Computed values

crystal & space group & case & method & result \\
\hline
La$_2$TiNbO$_3$N$_3$ & P2$_1$ & (101) slab & r2SCAN & surface energy γ 1.4 J/m2 \\
ZnGa & I41md & - & r2SCAN & magnetization M 0.0 μB per atom \\
SnGe2O6 & Pbcn & - & HSE06 & magnetization M 0.0 μB per atom \\
Ti$_3$Be$_2$Ge$_2$ & Immm & spin-orbit: if heavy & r2SCAN & 300 K resistivity of 8-nm-wide square nanowires from r2SCAN, corrected for spin-orbit interaction where applicable 40.0 μΩ-cm \\
AgAlGeSe$_4$ & I$\bar{4}$ & - & TASK & calculated min. direct gap minus E$_g$ (TASK mGGA) 0.30 eV \\
Ti7O9N2 & C2/m & - & r2SCAN & compression modulus 180 GPa \\
Ga$_7$GeAs$_3$S$_4$ & Pm & wavelength: 530, thickness: 600, diameter: 10, bias: 0.5, gap: HSE06, bands: semilocal & AMSET (on r2SCAN's bands) & electron mobility in the photodiode 831.0 cm²/Vs; μ$_p$ in the photodiode 166.9 cm²/Vs \\
Mg$_2$HfB$_6$ & Cmmm & - & PBEsol & square-wire resistivity ρ (w = 8 nm, T = 300 K) 19.0 μΩ-cm \\
ordered Cu$_2$Cd$_{0.5}$Zn$_{0.5}$O$_4$ & P2/c & - & r2SCAN & cell volume per atom 10 Å³/atom \\
Bi$_2$Nb$_3$Te$_5$ & I$\bar{4}$3m & temperature: 300 & r2SCAN+rVV10 & maximum directional lattice thermal conductivity at room temperature from the Boltzmann transport equation with r2SCAN 6.99 W/mK; Γ$_{4ph}$/Γ$_{total}$ of heat-carrying phonons at room temperature (r2SCAN, BTE) 1.3 %; r2SCAN BTE mean free path Λ$_{50}$ at 50% thermal conductivity accumulation at room temperature 116.9 nm; κ$_{ph}$,a (300 K, r2SCAN BTE) 6.99 W/mK; component of the lattice thermal conductivity tensor along b at room temperature (DFT-r2SCAN, BTE) 6.99 W/mK; lattice thermal conductivity along [001] at room temperature obtained by solving the BTE with r2SCAN force constants 6.99 W/mK \\
yttrium monoxide (YO) & P4/nmm & - & r2SCAN & E$_f$ -3.0 eV per atom \\
CaPb4Se5 & I4/mmm & (112) surface & r2SCAN+rVV10 & surface energy γ 0.4 J/m2 \\
NiHfO$_3$ & R3c & - & r2SCAN+U & compression modulus 193 GPa \\
ScVCoB6 & Pbam & (041) surface, no spin & r2SCAN & vacuum work function 4.5 eV \\
rock-salt ScSe & Fm-3m & - & linear response in PBEsol & total EPC strength 0.92 \\
CsNaY$_2$In(O$_2$)F$_9$ & Amm2 & - & r2SCAN+rVV10 & volumetric mass density 4.45 g/cm3; formation energy ΔE$_{cp}$ relative to the most competing phases 137 meV per atom; cohesive energy 5.03 eV per atom \\